First-principles data

Compound, Space group, Functional, Remark, Result
Ag2InGaTe2Se2, C2, r2SCAN with spin–orbit coupling, "The undoped crystal's own electrons and holes change the coefficient by 10 μV/K or more up to 10¹⁸ per cm³ at 600 K and up to 10¹⁹ at 900 K, and the second set's often at heavier doping and lower temperature too. Those values, of which some even have their sign reversed, hang on the gap, and on giving electrons and holes the same relaxation time. r2SCAN usually makes a gap too narrow. HSE06 gives these bands a gap of 0.99 eV", smallest principal value of intrinsic σ/τ at 300 K 2.3e-05 ×10¹⁸ per Ω m s; smallest principal value of intrinsic σ/τ at 600 K 0.014 ×10¹⁸ per Ω m s; smallest principal value of intrinsic σ/τ at 900 K 0.16 ×10¹⁸ per Ω m s
Ca2Al2O5, Fmmm, r2SCAN meta-GGA, -, one-dimensional rms displacement of Ca atoms at 0 K 0.046 Å; one-dimensional rms displacement of Al atoms at 0 K 0.045 Å; one-dimensional rms displacement of O atoms at 0 K 0.054 Å
trigonal CaI2, "P-3m1, #164", r2SCAN+rVV10, -, atomic volume 40.2 Å³ per atom
Ba3Bi2(PO4)4, C2/c, r2SCAN meta-GGA, -, gravimetric heat capacity at constant volume (298 K) 0.362 J g⁻¹ K⁻¹